| Crystal | Space group | System | Functional | Result |
|---|---|---|---|---|
| CdTe | - | I-on-Te substitution (ITe), charge +1, atom: Te with 4 Cd at 2.79 to 2.86 Å, 4.7 Å from the defect | r²SCAN | ground-state q_Bader(Te) -0.59 e; defect-induced change in the Bader charge on tellurium 0.01 e |
| CdSe | P63mc | Te on Se's site at the I2 stacking fault on (0001), charge 0 | r2SCAN (VASP) | Q_Bader(Te), site nearest the fault plane -0.6 e; minimum Te–Cd separation for the site nearest the fault plane 2.798 Å; Te off-site displacement (site nearest the fault plane) 0.00 Å; Bader charge of Te far from the fault -0.6 e; smallest tellurium–cadmium separation well away from the fault 2.799 Å; off-center displacement of Te far from the fault 0.00 Å |